1. InScSb$_2$Se$_6$, 2D sheet: HSEsol (remark: doubtful) ionisation energy 5.6 eV
2. PtSnZr$_2$Se$_8$, 2D sheet, on the lattice of Zr2SnPtS8: HSE06 ionisation energy 5.7 eV
3. aurous iodide, 2D sheet: HSE06 ionisation energy 5.7 eV
4. Sb$_6$SSe$_2$Te$_6$, 2D sheet: PBEsol (remark: doubtful) ionisation energy 5.0 eV